Computed values

α-CsSnBr₃
functional: evGW0 from r2SCAN
minimum direct band gap (evGW0): 1.27 eV